Computed values

NbSiC₂ in P3m1 | MACE-MPA-0 (machine-learned potential) | lowest ω_opt(Γ) (< 0 if imaginary): 27.08 1/cm
trisodium orthovanadate in I4̄2m, under biaxial strain of +2.4% in the (001) plane, other dimensions fixed | DFT (PBEsol) | lowest ω_opt(Γ) (< 0 if imaginary): 138.5 1/cm | relative permittivity εr (electronic contribution, averaged over directions): 2.643 | polarization-averaged long-wavelength refractive index: 1.626 | optical birefringence (extraordinary minus ordinary): -0.005
diindium selenide in I4/mmm | DFT (r2SCAN) (remark: doubtful: it relaxed to a cell whose proportions differ from the given one's by over 8%) | lowest ω_opt(Γ) (< 0 if imaginary): 39.86 1/cm
ZrMoSi₂ in Pmmm | PET-OMAD-S (machine-learned potential) | lowest ω_opt(Γ) (< 0 if imaginary): -150.2 1/cm
Ge₆SeTe₅ in Cm | DFT (LDA) | lowest ω_opt(Γ) (< 0 if imaginary): 40.30 1/cm
2H-aluminium nitride, +1.6% equibiaxial strain in (101̄0) | PBE+D3(BJ) | lowest ω_opt(Γ) (< 0 if imaginary): 231.8 1/cm | relative permittivity εr (electronic contribution, averaged over directions): 4.551 [measured: unstrained AlN (P63mc): electronic permittivity 4.6]
ZrSiC2 in P-6m2 | rev-vdW-DF2 | lowest ω_opt(Γ) (< 0 if imaginary): -388.6 1/cm
RuIr in P4/mmm, +2.25% shear strain between [001] and [110] | revPBE | lowest ω_opt(Γ) (< 0 if imaginary): 124.8 1/cm
ordered PbSi₀.₅Ge₁.₅ in Cm | DFT (PBE) | lowest ω_opt(Γ) (< 0 if imaginary): 37.60 1/cm
PbSiSb2 in R3m | PBE+D3(BJ) | lowest ω_opt(Γ) (< 0 if imaginary): 22.92 1/cm
AgInCl4 in R-3m | PET-OMat-S+D3(BJ) (machine-learned potential) | lowest ω_opt(Γ) (< 0 if imaginary): -99.28 1/cm
BaCaW₂S₆ in P4/mmm | SevenNet-l3i5 (machine-learned potential) | lowest ω_opt(Γ) (< 0 if imaginary): -87.92 1/cm
SrGaGeH in P3m1, +1% equibiaxial strain in (101̄0) | DFT (PBE) | lowest ω_opt(Γ) (< 0 if imaginary): 104.2 1/cm
V₂ReRu in Fm3̄m | vdW-DF-C09 | lowest ω_opt(Γ) (< 0 if imaginary): 167.9 1/cm
MgCdNF in P3m1, at 3 GPa | DFT (LDA) (remark: doubtful) | lowest ω_opt(Γ) (< 0 if imaginary): 69.39 1/cm
NiAs-type aluminum monophosphide in P6₃/mmc, +0.5% equibiaxial strain in (0001) | DFT (LDA) | lowest ω_opt(Γ) (< 0 if imaginary): 185.4 1/cm
carbon in Fmmm, uniaxial strain ε = +1% along [100] | optB88-vdW | lowest ω_opt(Γ) (< 0 if imaginary): 845.5 1/cm
titanium orthosilicate in Cmmm, uniaxially strained by +2.4% along [100], zero transverse strain | DFT (PBE) | lowest ω_opt(Γ) (< 0 if imaginary): -142.6 1/cm
perovskite potassium trifluoronickelate in Pm3̄m, -0.8% equibiaxial strain in (001) | DFT (PBEsol) (remark: doubtful) | lowest ω_opt(Γ) (< 0 if imaginary): 142.4 1/cm
NaCl-type thallium monobromide, uniaxial strain ε = -1.2% along [001] | DFT (PBE) | lowest ω_opt(Γ) (< 0 if imaginary): 44.98 1/cm | relative permittivity εr (electronic contribution, averaged over directions): 4.638 [measured: unstrained TlBr (CsCl type, Pm-3m): electronic permittivity 5.41]
Ba₂ZrSnO₆ in P4/mmm | DFT (PBE) | lowest ω_opt(Γ) (< 0 if imaginary): 78.19 1/cm | relative permittivity εr (electronic contribution, averaged over directions): 4.681 | polarization-averaged long-wavelength refractive index: 2.164 | optical birefringence (extraordinary minus ordinary): -0.009
HfSc₃N₄ in Pm3̄m | DFT (r2SCAN) | lowest ω_opt(Γ) (< 0 if imaginary): 198.4 1/cm
Nb2CN in R-3m, +1.6% uniaxial strain along [0001] | PET-MAD-S 1.6 (machine-learned potential) | lowest ω_opt(Γ) (< 0 if imaginary): 152.6 1/cm
ordered Mg₀.₇₅Cd₀.₂₅S in P4̄3m, under biaxial strain of -4.5% in the (111) plane, other dimensions fixed | DFT (PBEsol) | lowest ω_opt(Γ) (< 0 if imaginary): 54.79 1/cm | relative permittivity εr (electronic contribution, averaged over directions): 4.613 | polarization-averaged long-wavelength refractive index: 2.148 | optical birefringence (extraordinary minus ordinary): 0.018
α-Ti in P63/mmc, +1% biaxial strain in the (0001) plane, other dimensions held | DFT (PBEsol) | lowest ω_opt(Γ) (< 0 if imaginary): 125.2 1/cm
zinc-blende indium monophosphide in F4̄3m, +1.2% [110]/[001] shear strain | PET-MAD-S 1.6 (machine-learned potential) | lowest ω_opt(Γ) (< 0 if imaginary): 290.2 1/cm
lead(II) titanate in R3m | DFT (PBE) | lowest ω_opt(Γ) (< 0 if imaginary): 64.50 1/cm
lithium hydride in Fm3̄m, uniaxial strain ε = -1.5% along [110] | DFT (PBE) | lowest ω_opt(Γ) (< 0 if imaginary): 567.0 1/cm
CuInCr₂Se₆ in R3 | SevenNet-0 (machine-learned potential) (remark: doubtful: it relaxed to a cell whose proportions differ from the given one's by over 8%) | lowest ω_opt(Γ) (< 0 if imaginary): 37.63 1/cm
LuCoFeO₄ in R3m | PET-OMat-S (machine-learned potential) | lowest ω_opt(Γ) (< 0 if imaginary): 84.22 1/cm
CuZn₂O₃ in C2 | SevenNet-l3i5 (machine-learned potential) | lowest ω_opt(Γ) (< 0 if imaginary): 48.51 1/cm
FeSeS in Pmn21 | PBE+rVV10L | lowest ω_opt(Γ) (< 0 if imaginary): 159.6 1/cm